1. loss of one H atom from adsorbed CH3CHCH2 to the Rh(211) surface, leaving CH2CHCH2* and H*: RPBE//rev-vdW-DF2 forward activation barrier from the adsorbed reactant 0.23 eV, TS energy vs. gas-phase reactant -0.53 eV
2. GaP in F-43m, slip by 1/6[11-2] on (111), in the glide set, with 2×10²⁰ free electrons per cm³: PBEsol on r²SCAN geometries (remark: not checked against measurements) unstable SFE with out-of-plane relaxation only 1404 mJ/m², γ-surface energy at the full slip vector, atoms relaxed only perpendicular to the slip plane 35.8 mJ/m²
3. a stack of α-In2Se3 (fourfold side down), α-In2Se3 (fourfold side down) and α-In2Se3 (fourfold side up) (bottom to top) in AbBcA BcCaB CbAaC stacking, sites lettered from the bottom, anions in capitals: HSE06 on r²SCAN+rVV10 geometries (remark: not checked against measurements) site-averaged electrostatic potential difference φ_2 − φ_1 (layers indexed bottom to top) -1342.9 mV, site-averaged electrostatic potential difference φ_3 − φ_2 (layers indexed bottom to top) -1.4 mV
4. the reaction OH* → H* + O* on Si-terminated CoSi2(111): rev-vdW-DF2 (remark: this method missed its lab check) forward activation barrier from the adsorbed reactant 0.96 eV